Calculated properties

formula  case  theory  remark  result
parallel WSe₂ bilayer whose stacking order changes from AbA BcB to AbA CaC as one layer slides over the other  +4% in-plane biaxial strain, sites labeled bottom to top, uppercase for anions and lowercase for cations  DFT-LDA  not checked against measurements; the LDA lacks long-range dispersion  interlayer E_bind 13.22 meV/Å²
monolayer WS2 on a polar monolayer of CuBiP2S6  2×2 on 1×1 cells, the polar layer strained to fit, the polar layer's dipole away from WS2, which lies on its side without the Cu  rev-vdW-DF2  not checked against measurements  interlayer E_bind 16.79 meV/Å²; spacing of the atomic planes bounding the van der Waals gap 3.250 Å; vacuum-to-vacuum electrostatic potential step (top minus bottom) -0.315 V
5-layer stack of WS2 in AbA CaC AbA BcB CbC stacking  site letters run upward through the stack, cations lowercase and anions uppercase  DFT-LDA  not checked against measurements; the LDA lacks long-range dispersion  interlayer binding energy per interface 12.24 meV/Å²
a 6-layer stack of MoS2 in AbA BcB AbA BcB AbA BcB stacking  sites lettered from the bottom, anions in capitals  DFT-LDA  not checked against measurements; the LDA lacks long-range dispersion  interlayer binding energy per interface 12.55 meV/Å²
stack of 5 MoSe₂ monolayers arranged AbA, BcB, CaC, AbA, BcB from bottom to top  site letters run upward through the stack, cations lowercase and anions uppercase  DFT-LDA  not checked against measurements; the LDA lacks long-range dispersion  interlayer binding energy per interface 12.87 meV/Å²
a 3-layer stack of α-In2Se3 (fourfold side down) in AbBcA BaAcB AbBcA stacking  sites lettered from the bottom, anions in capitals  rev-vdW-DF2  not checked against measurements; rough, as the gap is nearly or fully closed  interlayer binding energy per interface 17.51 meV/Å²; electrostatic potential jump from the vacuum below to the vacuum above -2312.6 mV; out-of-plane polarization P_2D (positive upward) -20.476 pC/m
bilayer of WSSe (Se-W-S from the bottom) on MoSe2 sliding from AbA BcB to AbA CaC stacking  stacking written from the bottom layer up, anion sites capitalized, lattice mismatch fully accommodated by strain  optB86b-vdW  not checked against measurements; sensitive to the choice of valence shells  binding energy between AbA CaC-stacked layers 24.70 meV/Å²; sliding barrier Eb from the AbA CaC state 15.94 meV per unit cell; sliding energy barrier per unit area from AbA CaC stacking 1.733 meV/Å²; sliding barrier (out of AbA BcB stacking) 14.41 meV per unit cell; interlayer τ_max (sliding from AbA CaC) 460 MPa
monolayer PtSe₂ on monolayer GaSe in parallel alignment, on sliding from AbbA BcA to AbbA CaB registry  stacking written from the bottom layer up, anion sites capitalized, lattice mismatch fully accommodated by strain  optB86b-vdW  not checked against measurements; sensitive to the choice of valence shells  interlayer binding energy (in AbbA CaB stacking) 20.52 meV/Å²; sliding barrier (out of AbbA CaB stacking) 19.36 meV per unit cell; sliding barrier per area (out of AbbA CaB stacking) 1.597 meV/Å²; sliding barrier (out of AbbA BcA stacking) 18.18 meV per unit cell; peak interlayer shear stress (out of AbbA CaB stacking) 365 MPa
ML SnSe₂/ML In₂S₃ vdW heterostructure (In₂S₃ in the polar α-In₂Se₃ phase)  1×1 SnSe₂ on the tetrahedral side of a 1×1 polar layer strained to match, P toward SnSe₂  r²SCAN+rVV10  not checked against measurements  interlayer E_bind 15.51 meV/Å²; spacing of the atomic planes bounding the van der Waals gap 3.100 Å; vacuum-to-vacuum electrostatic potential step (top minus bottom) 1.634 V; charge transfer in electrons from the polar layer to SnSe₂ 0.76 ×10¹² cm⁻²
a parallel bilayer of InSe sliding from AbbA BccB to AbbA CaaC stacking  at -2% biaxial strain, sites lettered from the bottom, anions in capitals  optB86b-vdW  not checked against measurements; sensitive to the choice of valence shells  interlayer E_bind 18.89 meV/Å²; energy barrier for interlayer sliding 17.49 meV per unit cell; sliding energy barrier per unit area 1.300 meV/Å²; interlayer shear strength 287 MPa
5-layer stack of BN in Ab Bc Ca Ac Ba stacking  site letters run upward through the stack, cations lowercase and anions uppercase  DFT-LDA  not checked against measurements; the LDA lacks long-range dispersion  interlayer binding energy per interface 10.19 meV/Å²
anti-aligned bilayer SnS₂ under interlayer sliding (initial stacking AbC AcB, final stacking AbC BaC)  +4% in-plane biaxial strain, sites labeled bottom to top, uppercase for anions and lowercase for cations  optB86b-vdW  not checked against measurements; sensitive to the choice of valence shells  interlayer E_bind 19.96 meV/Å²; energy barrier for interlayer sliding 25.68 meV per unit cell; sliding energy barrier per unit area 2.036 meV/Å²; interlayer shear strength 467 MPa
anti-aligned bilayer ZrSe₂ under interlayer sliding (initial stacking AbC AcB, final stacking AbC BaC)  +2% in-plane biaxial strain, sites labeled bottom to top, uppercase for anions and lowercase for cations  rev-vdW-DF2  not checked against measurements; sensitive to the choice of valence shells  interlayer E_bind 18.03 meV/Å²; energy barrier for interlayer sliding 13.62 meV per unit cell; sliding energy barrier per unit area 1.064 meV/Å²; interlayer shear strength 242 MPa
anti-aligned bilayer HfSe₂ under interlayer sliding (initial stacking AbC AcB, final stacking AbC BaC)  -4% in-plane biaxial strain, sites labeled bottom to top, uppercase for anions and lowercase for cations  DFT-LDA  not checked against measurements; rough, as the gap is nearly or fully closed; the LDA lacks long-range dispersion  interlayer E_bind 13.64 meV/Å²
a stack of MoS2, WS2 and MoS2 (bottom to top) in AbA BcB AbA stacking  sites lettered from the bottom, anions in capitals, strained to a common lattice  DFT-LDA  not checked against measurements; the LDA lacks long-range dispersion  interlayer binding energy per interface 12.24 meV/Å²
bilayer of GaSe-type Ga2SSe (Se-Ga-Ga-S from the bottom) on H-MoTe2 sliding from AbA BaaB to AbA CbbC stacking  stacking written from the bottom layer up, anion sites capitalized, lattice mismatch fully accommodated by strain  DFT-LDA  not checked against measurements; the LDA lacks long-range dispersion  interlayer binding energy (in AbA BaaB stacking) 11.64 meV/Å²
a bilayer of H-WSTe (S-W-Te from the bottom) on MoSe2 sliding from AbA BcB to AbA CaC stacking  sites lettered from the bottom, anions in capitals, strained to a common lattice  DFT-LDA  not checked against measurements; the LDA lacks long-range dispersion  interlayer binding energy (in AbA BcB stacking) 13.97 meV/Å²
a 4-layer stack of WSi2N4 in AbBcBbA BcCaCcB CaAbAaC AbBcBbA stacking  sites lettered from the bottom, anions in capitals  r²SCAN+rVV10  not checked against measurements  interlayer binding energy per interface 27.65 meV/Å²; electrostatic potential jump from the vacuum below to the vacuum above 401.1 mV; out-of-plane polarization P_2D (positive upward) 3.551 pC/m
anti-aligned bilayer PtSe₂ under interlayer sliding (initial stacking AbC AcB, final stacking AbC BaC)  -4% in-plane biaxial strain, sites labeled bottom to top, uppercase for anions and lowercase for cations  rev-vdW-DF2  not checked against measurements; sensitive to the choice of valence shells  interlayer E_bind 20.61 meV/Å²; energy barrier for interlayer sliding 22.22 meV per unit cell; sliding energy barrier per unit area 2.020 meV/Å²; interlayer shear strength 502 MPa
anti-aligned bilayer PtS₂ under interlayer sliding (initial stacking AbC AcB, final stacking AbC BaC)  site letters run upward through the stack, cations lowercase and anions uppercase  rev-vdW-DF2  not checked against measurements; sensitive to the choice of valence shells  interlayer E_bind 20.73 meV/Å²; energy barrier for interlayer sliding 25.22 meV per unit cell; sliding energy barrier per unit area 2.316 meV/Å²; interlayer shear strength 576 MPa
WSe₂/MoSe₂/WSe₂ trilayer with AbA CaC AbA stacking  stacking written from the bottom layer up, anion sites capitalized, lattice mismatch fully accommodated by strain  DFT-LDA  not checked against measurements; the LDA lacks long-range dispersion  interlayer binding energy per interface 12.68 meV/Å²
stack of α-In2Se3-type In2S3 (fourfold side down), α-In2Se3-type In2S3 (fourfold side down) and α-In2Se3-type In2S3 (fourfold side up) (bottom to top) in AbBcA BaAcB AcBbA stacking  site letters run upward through the stack, cations lowercase and anions uppercase  optB86b-vdW  not checked against measurements; rough, as the gap is nearly or fully closed  interlayer binding energy per interface 19.93 meV/Å²; electrostatic potential jump from the vacuum below to the vacuum above -1033.3 mV; out-of-plane polarization P_2D (positive upward) -9.149 pC/m
parallel bilayer of HfS2 sliding from AbC AbC to AbC BcA stacking  site letters run upward through the stack, cations lowercase and anions uppercase  optB86b-vdW  not checked against measurements; sensitive to the choice of valence shells  interlayer binding energy (in AbC AbC stacking) 21.94 meV/Å²; sliding barrier (out of AbC AbC stacking) 28.06 meV per unit cell; sliding barrier per area (out of AbC AbC stacking) 2.483 meV/Å²; sliding barrier (out of AbC BcA stacking) 3.14 meV per unit cell; peak interlayer shear stress (out of AbC AbC stacking) 472 MPa